First-principles data

When V$_4$Zr$_2$Si$_3$C$_3$ (C2/c, monoclinic) is calculated with DFT-r2SCAN, the states at the Fermi level is 0.67 per eV per atom.
We ran r2SCAN+U on the rubidium iron oxide Rb$_8$Fe$_2$O$_7$ (P2$_1$/c, monoclinic) and found that its electrons per atom (filled shells, Rb 4p) is 6.0, its band centre from the valence band top (filled shells, Rb 4p) is -10.93 eV, its electrons per atom (filled shells, Fe 3d) is 5.8, its band centre from the valence band top (filled shells, Fe 3d) is -4.57 eV, its electrons per atom (filled shells, O 2p) is 5.3 and its band centre from the valence band top (filled shells, O 2p) is -1.45 eV.
When the barium platinum germanide Ba$_4$Pt$_3$Ge (Pmm2, orthorhombic) is calculated with DFT-r2SCAN, the mean Bader basin volume (Ba) is 29.1 Å³, the mean Bader basin volume (Pt) is 33.8 Å³ and the mean Bader basin volume (Ge) is 30.7 Å³.
When Hg$_3$Te$_2$S (Imm2, orthorhombic) is calculated with r2SCAN+rVV10, the elastic constant (C11) is 70.9 GPa, the elastic constant (C12) is 29.2 GPa, the elastic constant (C13) is 42.8 GPa, the elastic constant (C22) is 71.4 GPa, the elastic constant (C23) is 43.2 GPa and the elastic constant (C33) is 55.9 GPa.
We ran DFT-r2SCAN on intermetallic SrSc$_2$MgAu$_4$ (R$\bar{3}$m, rhombohedral) and found that its nearest neighbours (Mg–Au) is 2.71 Å, its nearest neighbours (Sc–Au) is 2.83 Å and its nearest neighbours (Sr–Au) is 3.30 Å.
When GaRhMoO6 (P42nm) is calculated with r2SCAN shifted to the HSE06 gap, the refractive index at long wavelengths is 2.88, the electronic permittivity is 8.30, the refractive index at 589 nm is 3.45, the birefringence at long wavelengths is 0.043, the birefringence at 589 nm is 0.015 and the onset of direct absorption at 1 per μm is 1.60 eV.
We ran r2SCAN+U on Na$_2$CoH$_2$P$_2$O$_6$ (P2$_1$2$_1$2$_1$, orthorhombic) and found that its nearest neighbours (H–P) is 1.40 Å, its nearest neighbours (P–O) is 1.53 Å, its nearest neighbours (Co–O) is 2.08 Å and its nearest neighbours (Na–O) is 2.28 Å.
When the barium osmium hydride BaOsH$_9$ (P6$_3$/mmc, hexagonal) is calculated with DFT-r2SCAN, the unscreened plasma energy of free electrons is 2.24 eV, the least unscreened plasma energy over polarisations is 0.97 eV, the lowest plasmon is 2.01 eV, the interband onset is 0.73 eV, the width of clear window above plasmon is 3.58 eV and the sunlight absorbed by an opaque piece is 70 %.